{"compound": "zirconium disilicide (ZrSi₂)", "space_group": "Cmcm", "system": "diffusion of interstitial chlorine, Cl displacing Si from its lattice site at rest, top saddle point for migration within (010), 2 Zr + 8 Si neighbours, Si host atoms off their ideal sites", "method": "r2SCAN meta-GGA", "ħω_min of the three Cl normal modes (frozen host) [meV]": 16, "Cl vibrational energy ħω (middle of three modes, frozen host lattice) [meV]": 21, "highest vibrational mode energy ħω of Cl (host atoms fixed) [meV]": 38}